| compound | case | theory | remark | piezoelectric constant d33,f of a clamped film (along its normal) [pm/V] |
|---|---|---|---|---|
| wurtzite AlN with Y on 16.7% of the cation sites | (0001) film at +2% biaxial strain, one quasi-random Al40Y8N48 cell, single domain | DFT-PBEsol | the same calculation in r2SCAN+rVV10 missed its lab check | 10.03 |